| crystal | case | method | remark | result |
|---|---|---|---|---|
| Mo(C₆H₆)(CO)* dissociation into Mo(CO)* and C₆H₆* on O-precovered Mo(110) (8.0 O/nm²) | slab cell with a surface area of 1.12 nm² | harmonic transition-state theory on optB88-vdW//rev-vdW-DF2 | the same calculation in rev-vdW-DF2 missed its lab check on clean surfaces' barriers; the layer rearranges into a higher form than its reference, and a lower one may exist; the barrier may be too high, as the path starts above the reactants' lowest state; only an estimate, as no saddle converged | log10 k_fwd (s⁻¹) at 200 °C -8.3; log10 k_fwd (s⁻¹) at 300 °C -4.6; log10 k_fwd (s⁻¹) at 400 °C -2.0; log10 of the site-normalized backward rate constant in s⁻¹ at unit coverages, 300 °C 1.5 |
| Ru(PF₃)₂* → Ru(PF₃)* + PF₃* on Ru(0001) | - | harmonic transition-state theory on rev-vdW-DF2 | this method missed its lab check on barriers; an earlier saddle may be higher | log10 k_fwd (s⁻¹) at 200 °C 8.4; log10 k_fwd (s⁻¹) at 300 °C 9.1; log10 k_fwd (s⁻¹) at 400 °C 9.6 |